DFT results

K substituting for Sr in SrSi2 (R-3m) (1 in 8) was studied in DFT (r2SCAN), where its density of states within about 0.4 eV of the Fermi level equals 0.171 states/eV per atom.
Within DFT (r2SCAN), CaCr$_2$B$_6$ (No. 71) is found to have a density of states within about 0.4 eV of the Fermi level of 0.405 states/eV per atom.
A substitutional As impurity at the O site (AsO) in ferroelectric LiNbO$_3$ (1 in 24) was studied in DFT (r2SCAN) (remark: doubtful: the cells may differ in a second way, such as a distortion that only some of them made, so their differences needn't come from the stated change), where its mean distance from the doped site to its 4 nearest neighbours equals 2.341 Å.
The (101) surface of Ti4Pd (I4/mmm) (9.1 Å film) was studied in MS-PBEl, where its work function equals 3.18 eV.